Computed values

Crystal	Symmetry	Functional	Crystal density [g/cc]	Energy above the convex hull of competing phases [meV per atom]	Crystal binding energy relative to isolated atoms [eV/atom]
AgCs2Br4	P4/mmm, no. 123	r2SCAN+rVV10	3.95	75	2.82